DFT results

N2SrZn2 in P-3m1, light: sun, lifetime: 1, gap: HSE06, bands: semilocal by AMSET (on r2SCAN's bands) → electron mobility (μe) of the cell's absorber 846.5 cm2/V·s, hole mobility (μh) of the cell's absorber 54.7 cm2/V·s